Calculated properties

gaseous BCl(NH2), name: amidochloroboron by CCSD(T)//ωB97X-D3(BJ) (remark: not checked against measurements) -> vertical IE 8.35 eV, adiabatic ionization energy (AIE) 6.86 eV, EA (vertical) 0.35 eV, adiabatic electron affinity (AEA) 0.73 eV, vertical photodetachment energy of the anion 1.31 eV
gaseous TaCl4(OAc), name: (acetato)tetrachlorotantalum by ωB97M-V//ωB97X-D3(BJ) (remark: not checked against measurements) -> vertical IE 11.12 eV, adiabatic ionization energy (AIE) 9.99 eV, EA (vertical) 2.19 eV, adiabatic electron affinity (AEA) 2.48 eV, vertical photodetachment energy of the anion 2.79 eV
gaseous RuF3Cl, name: chlorotrifluororuthenium by r2SCAN-D4//ωB97X-D3(BJ) (remark: not checked against measurements; a ground state's spin is unsure; an electronic state is unsure) -> vertical IE 11.32 eV
gaseous ZrCpF3, name: (cyclopentadienyl)trifluorozirconium by ωB97M-V//ωB97X-D3(BJ) (remark: not checked against measurements) -> vertical IE 9.84 eV, adiabatic ionization energy (AIE) 9.24 eV, adiabatic electron affinity (AEA) 0.19 eV, vertical photodetachment energy of the anion 1.08 eV
gaseous La(iPrCp), name: (isopropylcyclopentadienyl)lanthanum by B2GP-PLYP-D3(BJ)//ωB97X-D3(BJ) (remark: not checked against measurements; a ground state's spin is unsure; not a one-electron transition, so may not be a spectrum's first strong band) -> vertical IE 4.79 eV
gaseous PbCl3, name: lead trichloride by B2GP-PLYP-D3(BJ)//ωB97X-D3(BJ) (remark: not checked against measurements) -> vertical IE 10.03 eV, adiabatic ionization energy (AIE) 9.29 eV, EA (vertical) 4.24 eV, adiabatic electron affinity (AEA) 4.86 eV, vertical photodetachment energy of the anion 5.15 eV
gaseous Ti(NHMe)(OMe)3, name: trimethoxo(methylamido)titanium by ωB97M-V//ωB97X-D3(BJ) (remark: not checked against measurements) -> vertical IE 8.48 eV, adiabatic ionization energy (AIE) 7.48 eV, adiabatic electron affinity (AEA) 0.47 eV, vertical photodetachment energy of the anion 1.21 eV
gaseous TaCl4I, name: tetrachloroiodotantalum by r2SCAN-D4//ωB97X-D3(BJ) (remark: not checked against measurements) -> vertical IE 9.64 eV, adiabatic ionization energy (AIE) 9.04 eV, adiabatic electron affinity (AEA) 2.52 eV
gaseous ZrOF2, name: difluorooxozirconium by CCSD(T)//ωB97X-D3(BJ) (remark: not checked against measurements) -> vertical IE 11.61 eV, adiabatic ionization energy (AIE) 10.69 eV, EA (vertical) 1.50 eV, adiabatic electron affinity (AEA) 1.66 eV, vertical photodetachment energy of the anion 1.75 eV
gaseous IrH2Cl, name: chlorodihydridoiridium by CCSD(T)//ωB97X-D3(BJ) (remark: not checked against measurements) -> vertical IE 9.20 eV, adiabatic ionization energy (AIE) 9.11 eV, EA (vertical) 1.35 eV, adiabatic electron affinity (AEA) 2.54 eV, vertical photodetachment energy of the anion 2.95 eV
gaseous In(allyl)Me2, name: (allyl)dimethylindium by ωB97M-V//ωB97X-D3(BJ) (remark: not checked against measurements) -> vertical IE 8.02 eV, adiabatic ionization energy (AIE) 7.08 eV, adiabatic electron affinity including structural rearrangement of the anion 0.46 eV, vertical detachment energy of the rearranged anion 1.18 eV
gaseous InHF, name: fluorohydridoindium by CCSD(T)//ωB97X-D3(BJ) (remark: not checked against measurements) -> vertical IE 8.72 eV, adiabatic ionization energy (AIE) 7.70 eV, EA (vertical) 1.67 eV, adiabatic electron affinity (AEA) 2.02 eV, vertical photodetachment energy of the anion 2.25 eV
gaseous Si(nPr)Cl, name: chloro(propyl)silicon by CCSD(T)//ωB97X-D3(BJ) (remark: not checked against measurements) -> vertical IE 8.73 eV, adiabatic ionization energy (AIE) 8.27 eV, EA (vertical) 0.65 eV, vertical photodetachment energy of the anion 1.09 eV
gaseous RuHCl3, name: trichlorohydridoruthenium by CCSD(T)//ωB97X-D3(BJ) (remark: not checked against measurements; a ground state's spin is unsure) -> vertical IE 9.49 eV, adiabatic IE with rearrangement upon ionization 9.57 eV, adiabatic electron affinity (AEA) 3.35 eV, vertical photodetachment energy of the anion 3.61 eV
gaseous AgF2, name: silver difluoride by r2SCAN-D4//ωB97X-D3(BJ) -> vertical IE 11.90 eV
gaseous CdS, name: cadmium monosulfide by B2GP-PLYP-D3(BJ)//ωB97X-D3(BJ) (remark: not checked against measurements) -> vertical IE 8.29 eV, adiabatic ionization energy (AIE) 8.22 eV, EA (vertical) 2.23 eV, adiabatic electron affinity (AEA) 2.30 eV, vertical photodetachment energy of the anion 2.32 eV